Simulation summary

With RPBE//rev-vdW-DF2, we obtain for AlH$_{3}$(N(CH$_{3}$)$_{3}$) on the (0001) surface of cobalt (remark: the same calculation in rev-vdW-DF2 missed its lab check on binding energies) a harmonic free energy of adsorption at 10 Pa (200 °C) of -0.39 eV, a harmonic free energy of adsorption at 10 Pa (300 °C) of -0.13 eV and a harmonic free energy of adsorption at 10 Pa (400 °C) of 0.13 eV.

With optB88-vdW//rev-vdW-DF2, we obtain for CH$_{3}$CCC(CH$_{3}$)O adsorbed on the Al/Ni-terminated NiAl(110) surface (remark: the same calculation in rev-vdW-DF2 missed its lab check on binding energies) a harmonic free energy of adsorption at 10 Pa (200 °C) of -1.10 eV, a harmonic free energy of adsorption at 10 Pa (300 °C) of -0.78 eV and a harmonic free energy of adsorption at 10 Pa (400 °C) of -0.47 eV.

Calculations on adsorbed BH$_{2}$Br on W(110) with r2SCAN+rVV10//rev-vdW-DF2 (remark: the same calculation in rev-vdW-DF2 missed its lab check on binding energies) yield a harmonic free energy of adsorption at 10 Pa (200 °C) of -2.14 eV, a harmonic free energy of adsorption at 10 Pa (300 °C) of -1.87 eV and a harmonic free energy of adsorption at 10 Pa (400 °C) of -1.61 eV.

Calculations on adsorbed Al(CH$_{3}$)$_{2}$Cl on Ru(0001) with optB88-vdW//rev-vdW-DF2 (remark: the same calculation in rev-vdW-DF2 missed its lab check on binding energies; some starts fell apart, so it may be short-lived) yield a harmonic free energy of adsorption at 10 Pa (200 °C) of -0.40 eV, a harmonic free energy of adsorption at 10 Pa (300 °C) of -0.11 eV and a harmonic free energy of adsorption at 10 Pa (400 °C) of 0.17 eV.

With r2SCAN+rVV10//rev-vdW-DF2, we obtain for Al(CH3CH(CH2)CH3)2(acac) adsorbed on Al/Ir-terminated IrAl(110) (acac: acetylacetonate) (remark: the same calculation in rev-vdW-DF2 missed its lab check on binding energies) a harmonic free energy of adsorption at 10 Pa (200 °C) of -0.60 eV, a harmonic free energy of adsorption at 10 Pa (300 °C) of -0.23 eV and a harmonic free energy of adsorption at 10 Pa (400 °C) of 0.13 eV.

With r2SCAN+rVV10//rev-vdW-DF2, we obtain for adsorbed H$_{2}$O on Rh(211) (remark: the same calculation in rev-vdW-DF2 missed its lab check on binding energies; the slab's lower magnetic state isn't used) a harmonic free energy of adsorption at 10 Pa (200 °C) of 0.23 eV, a harmonic free energy of adsorption at 10 Pa (300 °C) of 0.43 eV and a harmonic free energy of adsorption at 10 Pa (400 °C) of 0.63 eV.

Calculations on adsorbed SiBr$_{3}$CH$_{3}$ on Si-terminated C54-TiSi$_{2}$(111) with r2SCAN+rVV10//rev-vdW-DF2 (remark: the same calculation in rev-vdW-DF2 missed its lab check on binding energies) yield a harmonic free energy of adsorption at 10 Pa (200 °C) of 0.82 eV, a harmonic free energy of adsorption at 10 Pa (300 °C) of 1.08 eV and a harmonic free energy of adsorption at 10 Pa (400 °C) of 1.33 eV.

With RPBE//rev-vdW-DF2, we obtain for adsorbed AlF on Mo(110) (remark: the same calculation in rev-vdW-DF2 missed its lab check on binding energies) a harmonic free energy of adsorption at 10 Pa (200 °C) of -1.15 eV, a harmonic free energy of adsorption at 10 Pa (300 °C) of -0.93 eV and a harmonic free energy of adsorption at 10 Pa (400 °C) of -0.71 eV.